Computed values

At the HISS level, Mg-on-Al substitutional defect near the amorphous Al2O3/amorphous InGaZnO4 heterointerface (z = 0.5 Å into a-Al2O3 (z = 0 at interface 2), bonding neighbors: 4 O) (remark: one site in one model; shallow levels aren't counted) shows a preferred charge state for a Fermi level at the valence band top of amorphous InGaZnO4 of 1 e and a stable charge q with the Fermi energy at the amorphous InGaZnO4 conduction-band edge of -1 e.
At the HSE06 hybrid DFT level, C on O's site in HfO2 (space group Pca21) (on the O site with 4 Hf neighbours at a mean 2.18 Å, net spin 0 μB at charge +4 and 1 μB at charge +3, in a metastable form at charge +3) (remark: it has rearranged away from the named sites; from an extrapolated curve; such values missed their lab check) shows an E(q = +3, Req of q = +4) − E(q = +3, Req of q = +3) of 1.31 eV and a Huang-Rhys parameter for charge state +3, from the relaxed geometry of charge state +4 of 61.
At the DD-PBE0 on HSE06 geometries level, the Si–Mg complex (Si_C–Mg_C) in cubic diamond (C) (charge -1, spin 1/2, about Cs symmetry, nucleus: C with 4 C at 1.51 to 1.55 Å, 4.41 Å from the atom with the most spin, mean of 2 alike) shows an isotropic ¹³C hyperfine coupling constant of 13.7 MHz, an anisotropic ¹³C HFC A_aniso (A∥ = A_iso + 2A_aniso) of 1.06 MHz and an integrated spin magnetization in the atom's Voronoi volume of 0.012 electrons.
According to r2SCAN meta-GGA, a N substitutional on O (N_O) in α-quartz GeO2 (N↑ − N↓ equivalent to 1 μB at q = 0 and 0 μB at q = -1) (remark: such energies were too low in their lab check) has a vertical emission energy for radiative electron capture at charge state 0 of 0.50 eV, a vertical optical ionization energy, electron to the conduction band, initial charge state -1 of 2.65 eV, a photon energy of vertical emission on hole capture at charge -1, if radiative of 1.57 eV and a vertical photoionisation energy for hole release from charge state 0 of 3.71 eV.